- Ta2Si (space group I4/mcm), free-standing 0.78 nm thick (101) film, 12 atomic layers, both faces Ta-terminated and cut 0.34 Å above the next Si layer, 300 K, current along [010]: r2SCAN (remark: not checked against measurements) ballistic conductance per width (Fermi level shifted by -0.2 eV) 3.67 G₀/nm, ballistic conductance per width (Fermi level shifted by -0.1 eV) 4.14 G₀/nm, ballistic conductance per width (Fermi level shifted by +0.1 eV) 3.63 G₀/nm, ballistic conductance per width (Fermi level shifted by +0.2 eV) 3.85 G₀/nm
- reaction Ta((CH3)3CN)(N(CH3)2)(NH3)* → Ta((CH3)3CN)(N(CH3)2)(NH2)* + H* on N-terminated ε-TaN(10-11): optB88-vdW//rev-vdW-DF2 (remark: this method puts whole depositions too far uphill) reaction energy (each species adsorbed separately) -1.45 eV
- amorphous In-Ga-Zn oxide (In:Ga:Zn = 2:3:1), In atom (bonded to 4 O; to 5 O without the defect; 2.39 Å from the defect) at an O vacancy with one H 2.9 Å away (charge -1; as H on metal; the missing O was bonded to 2 In and 2 Ga; the metals nearest to the vacant site are Zn at 0.9 Å, In at 2.2 Å, In at 2.4 Å, Ga at 2.6 Å and Zn at 3.4 Å): HSE06 on r2SCAN geometries (remark: such values missed their lab check, which had only other elements; a learned potential made the glass; metals trap two of the electrons, and in HSE06 such forms are almost never as stable as charge +1) quadrupole coupling C_Q of ¹¹⁵In -134 MHz
- β-Si3N4(0001) with 6.0 F and 6.0 NH per nm², etch step (*N)2SiF2 + FNO(g) → (*N)SiF3 + *N(NO) (FNO breaking the Si-N back bond; once the site has reacted with 1 HF; the site also has a dative bond to *NH2), 1.50 nm² cell: r2SCAN+rVV10 (remark: this method missed its lab check on barriers; a lower path may exist) activation barrier (from the adsorbed state) 0.45 eV, transition-state energy (relative to the separated reactants) 0.10 eV, reverse barrier (from an intermediate) 0.12 eV, overall barrier (largest rise from any state to a later one) 0.45 eV
- amorphous InGaZnO4 with 6.9 OH per nm², band of the bend of OH bonded to Ga (one mode per cell) at the reacting site after the step O-H* + Si(OEt)4 → O-Si(OEt)3* + EtOH, 1.2 nm² cell: PBEsol (remark: not checked against measurements; one small patch, and a learned potential made the glass; the product may have lower forms; rough, from few k-points) infrared intensity (per cell, summed over both in-plane directions) 1.5 km/mol
- amorphous In-Ga-Zn-O (In:Ga:Zn = 2:1:1), In atom (with a share of the trapped electrons; neighbours O at 2.15 and 2.55 Å; H at 2.34 Å; nearest metal Zn at 2.95 Å; 2.34 Å from the defect) at an O vacancy with one H 3.7 Å away (charge -1; as H on metal; the missing O was bonded to 1 In, 1 Ga and 1 Zn; the metals nearest to the vacant site are In at 2.2 Å, In at 2.6 Å, Ga at 3.3 Å, Zn at 3.6 Å and Ga at 3.8 Å): r2SCAN (remark: such values missed their lab check, which had only other elements; a learned potential made the glass; it may ionize in a larger cell; metals trap two of the electrons, and in HSE06 such forms are almost never as stable as charge +1; includes a lasting rearrangement of the glass) quadrupole coupling C_Q of ¹¹⁵In -376 MHz, field-gradient asymmetry η 0.08
- Co adatom on pseudomorphic 2 ML Ru/Rh(111): PBEsol (remark: the added element's arrangement is assumed) distance to the nearest Ru atom (at its lowest site) 2.33 Å, height above the clean surface's outermost atom (at its lowest site) 1.69 Å, Bader charge (at its lowest site) 0.10 e, magnitude of its Hirshfeld spin moment (at its lowest site) 1.60 μB, energy in the hcp hollow less that in the fcc hollow -0.283 eV
- Ru(0001), with a quarter layer of O in hcp hollows (2×2), surface Ru atom (bonded to H, O and 9 Ru; 1.1 Å below the adsorbate-free surface's top heavy atom; one of 2 alike) beside reacted SiH3(NEt2) (split into C4H11NSi (on O and Ru) and 2 × H (on Ru)), coverage 0.99 per nm²: r2SCAN ΔSCF on r2SCAN+rVV10 geometries (remark: its lab check passed, but had no case like this; other products may be lower) core-level Ru 3d5/2 binding energy (from the Fermi level, calibrated to one measured line) 279.94 eV, core-level Ru 3d5/2 binding-energy shift (relative to the substrate's own line) -0.05 eV, initial-state part of the Ru 3d5/2 shift (relative to the substrate's own line) 0.05 eV, final-state (screening) part of the Ru 3d5/2 shift (relative to the substrate's own line) -0.10 eV